DFT results

Compound	System	Theory	Remark	Result
Zn on Hf's site near the interface of amorphous HfO2 on amorphous In3GaZn2O8	2.0 Å into the amorphous HfO2 from interface 1, at a site bonded to 8 O	TASK	one site in one model; includes a wider rearrangement of the stack; involves a charge at which the stack's own anions bond to each other; not converged with the cell's size; the same calculation in HSE06 missed its lab check	transition level above valence band of amorphous In3GaZn2O8 (+2/0) 0.07 eV; transition level above valence band of amorphous In3GaZn2O8 (0/-2) 0.36 eV
Si2Cl6_ad on the CoSi(100) facet terminated by both Co and Si and already bearing Cl adatoms at an areal density of 6.8 nm⁻²	supercell area of 1.17 nm²	r2SCAN+rVV10//rev-vdW-DF2	the same calculation in rev-vdW-DF2 missed its lab check on clean surfaces; the slab's lower magnetic state isn't used	adsorption energy (negative if bound) -0.51 eV